Computed values

When the (110) surface of Dy$_9$S$_8$F$_{11}$ (Imm2) is calculated with r²SCAN+rVV10, the surface formation energy is 1.12 J/m².
When neodymium indate (P6$_3$cm) is calculated with r²SCAN+rVV10, the G-modulus is 58 GPa and the modulus of elasticity in tension is 155 GPa.
We ran HSE06 on GdAgTi2O6 (Cmc21) and found that its calculated bandgap is 3.73 eV.
When CrBeLuO$_4$ (Pnma) is calculated with r2SCAN, the largest atom-resolved magnetic moment is 2.41 Bohr magnetons, the magnetisation μ$_{0M}$ is 0.00 T and the ferromagnetic stabilization energy relative to the lowest competing magnetic order is -1 meV per magnetic atom.
When AlGaBe$_6$Ag$_2$O$_{10}$ (P$\bar{3}$m1) is calculated with r2SCAN, the formation energy from the elements is -2.46 eV atom⁻¹.
When Cd$_5$Mg$_3$Se$_{16}$ (P1) is calculated with r²SCAN+rVV10, the formation energy from the elements is -0.67 eV atom⁻¹.
When the (100) surface of KNa2Pb3Mg3In3Se12 (I222) is calculated with r2SCAN, the surface formation energy is 0.24 J/m².
We ran HSE06 on Ba3WN4 (I-43m) and found that its calculated minimum direct band gap is 2.80 eV.
When CsV3O8 (P21/m) (temperature: 300) is calculated with Boltzmann equation in r²SCAN+U, the Tr(κ$_{ph}$)/3 at 300 K from the phonon Boltzmann equation at the r2SCAN+U level is 1.62 W m-1 K-1, the lowest directional κ$_L$ at 300 K (r2SCAN+U, phonon BTE) is 0.83 W m-1 K-1, the κ$_L$,max/κ$_L$,min at 300 K from the r²SCAN+U phonon BTE is 2.53, the average frequency-normalised phonon broadening at 300 K at the r2SCAN+U level is 2.5 % and the relative coherence contribution to the lattice thermal conductivity at 300 K (r2SCAN+U) is 18 %.
We ran r2SCAN on Rh$_3$Li$_2$Si$_5$ (Ibam) and found that its G-modulus is 58 GPa and its modulus of elasticity in tension is 152 GPa.
We ran phonons at Γ and the response to a field (r²SCAN) on AlGaAg$_2$Te$_4$ (I$\bar{4}$) (temperature: 600, bands: hse06, carriers: electrons, doping: 19) and found that its total (electronic + ionic) dielectric constant passed to AMSET is 10.8 and its ħω_po is 24 meV.
When CeOBr$_2$ (P6$_3$/mmc) is calculated with the Bethe-Salpeter equation (on r²SCAN's bands), the BSE binding energy of the lowest singlet exciton is 0.359 eV, the oscillator strength of the first bright exciton along its strongest polarization direction is 2.6 per nm³, the total oscillator strength of the first bright excitonic transition is 1.75 per nm³, the E(first non-dark singlet) − E(S$_1$) is 60 meV and the first bright exciton energy above S$_1$ is 60 meV.
When Rb$_3$ScB$_2$O$_6$ (Fd$\bar{3}$m) is calculated with r2SCAN, the volume is 19.0 Å3/atom.
We ran r²SCAN+U, with HSE06's ε∞ on ScFeF$_5$ (C2/c) and found that its static ε$_r$ is 9.7.
We ran Boltzmann equation in PET-OMat, on a structure that the potential relaxed and DFT didn't on GaMnBiO$_5$ (Pbam) (temperature: 300) (remark: without scattering by spins) and found that its MLIP-based phonon thermal conductivity in the b direction at 300 K from Boltzmann transport theory is 2.88 W m-1 K-1 and its lattice thermal conductivity along [001] at 300 K obtained by solving the BTE with MLIP force constants is 3.32 W m-1 K-1.
When the (112) surface of Cu$_2$Nb$_3$Ti$_2$ (I4/mmm) is calculated with r2SCAN, the electron work function is 4.21 eV.
We ran r²SCAN+rVV10, from the Fermi surface on KBaHgSbO6 (F-43m) and found that its ⟨ħω_p⟩ is 2.57 eV.
When AlInMgS$_4$ (R3m) is calculated with r2SCAN, the crystallographic density D$_x$ is 3.08 g/cc, the energy relative to the most stable decomposition products is 43 meV/atom and the atomisation energy per atom is 3.97 eV atom⁻¹.
When palladium dioxide (Pbcn) is calculated with HSE06, the calculated minimum direct band gap is 1.70 eV.
When the (112) surface of scheelite-type PbWO4 (I41/a) is calculated with r2SCAN, the surface formation energy is 0.39 J/m².
When AgAs$_2$ (P2$_1$/c) (temperature: 600, carriers: electrons, doping: 19) is calculated with r2SCAN, the ħω_po is 11 meV and the longitudinal elastic constant c$_l$ (input to AMSET) is 86 GPa.
We ran HSE06 on ruthenium disulfide (Pbca) and found that its calculated minimum direct band gap is 2.19 eV. Experiment gives RuS2 (Pa-3) a smallest direct gap of 1.85 eV.
We ran r2SCAN on AlInF$_4$ (Pmc2$_1$) and found that its formation energy from the elements is -3.19 eV atom⁻¹.
We ran Boltzmann equation in r²SCAN+U on LiFe2AlRh2O8 (P43212) (temperature: 300, grain: 50) (remark: without scattering by spins) and found that its Tr(κ$_{ph}$)/3 at 300 K from the phonon Boltzmann equation at the r2SCAN+U level is 21.76 W m-1 K-1, its lowest directional κ$_L$ at 300 K (r2SCAN+U, phonon BTE) is 21.72 W m-1 K-1, its κ$_L$,max/κ$_L$,min at 300 K from the r²SCAN+U phonon BTE is 1.00 and its average lattice thermal conductivity at 300 K for a grain size of 50 nm (r2SCAN+U) is 5.1 W m-1 K-1.